α-cristobalite SiO2(101) surface with 4.9 single silanol groups per nm², band of the Si-O stretch of O bonded to Hf and Si (mixed with the Hf-O stretch of O bonded to Hf and Si; one mode per cell) at the reacting site before the step O-HfCl3* + H2Se → O-HfCl2(SeH)* + HCl (earlier: HfCl4 binds at O-H and loses Cl as HCl), 1.6 nm² cell / rev-vdW-DF2 (remark: such values missed their lab check in r2SCAN+rVV10) / harmonic frequency ω: 997 1/cm